Calculated properties

Formula  Space group  System  Functional  Phonon-limited TCR at 300 K (r2SCAN, including any SOC correction) [% per K]
Hf5ZnSb3  P63/mcm  -  Ziman's formula (on r2SCAN's electron-phonon coupling, with PBEsol's spin-orbit correction)  0.350
TaGe  Pnma  spin-orbit: if heavy  Ziman's formula (on r2SCAN's electron-phonon coupling, with PBEsol's spin-orbit correction)  0.343